Simulation summary

* monoclinic LaBaF$_{5}$ (C2/c, monoclinic), Y substituting for Ba, on 1 of 6 sublattice sites: r2SCAN net spin magnetic moment per cell 1 μ_B, maximum site-projected spin moment 0.109 μ_B
* SrAuIn2Ge (I4mm), Na substituting for Sr, 1 in 5: LDA (remark: doubtful: it includes the strain energy of another functional's geometry) substitutional energy 1.69 eV